First-principles data

compound & method & remark & result \\
\hline
Si–B–O glass (24.6 at.% Si, 10.5 at.% B and 64.9 at.% O) & r²SCAN+rVV10 & a learned potential made the glass & density 2.128 g/cm³; E 52.8 GPa; average cation coordination number 3.69; average bond length 1.558 Å; energy of formation from the elements -2.85 eV/atom \\
GeAsPSe glass (atomic ratio Ge:As:P:Se = 22:26:14:38) & r²SCAN+rVV10 & a learned potential made the glass & density 4.292 g/cm³; E 24.7 GPa; average atomic coordination 2.84; average bond length 2.403 Å; energy of formation from the elements -0.0353 eV/atom \\